Computed values

Q: What does a mean-field microkinetic model on rev-vdW-DF2 (worse than guessing on published processes) give for thermal ALD of TiN on N/Ti-terminated TiN(100) using TiCl4 and then (CH3)2NNH2 (doses: 10 Pa for 2 s then 100 Pa for 10 s, with 5 s purges) (remark: this model missed its lab check; the model lacks some of a nitride's states, so a lack of growth may be false; whether it grows is reversed if a metal atom can join or leave the film with one halogen; no growth of TiN; that may be false, as this functional puts deposition too far uphill)?
A: The net N growth per cycle (400 °C) is 0.012 atoms/nm² and the net Ti growth per cycle (400 °C) is 0.012 atoms/nm².